G0W0@ωB97X-D3(BJ)//ωB97X-D3(BJ) gives gaseous GeH3Cl (name: chlorogermane) (remark: not checked against measurements) an electron binding energy of occupied level 5, numbered downward from the highest with degenerate levels taken together of 24.9 eV.

G0W0@ωB97X-D3(BJ)//ωB97X-D3(BJ) predicts that gaseous GeHCl (name: chlorogermylene) (remark: not checked against measurements) has an electron binding energy of occupied level 5, numbered downward from the highest with degenerate levels taken together of 24.9 eV.

G0W0@ωB97X-D3(BJ)//ωB97X-D3(BJ) predicts that gaseous CNMe (name: methyl isocyanide) (remark: not checked against measurements) has an electron binding energy of occupied level 5, numbered downward from the highest with degenerate levels taken together of 25.2 eV and an electron binding energy of occupied level 6, numbered downward from the highest with degenerate levels taken together of 30.2 eV.